When Mo3Ga2B2 in Immm, no. 71 is calculated with LDA (remark: doubtful: it includes the strain energy of another functional's geometry), the ΔH_mix relative to Mo3B4 (Immm) and Mo3Ga4 (Immm) is 295.9 meV per atom.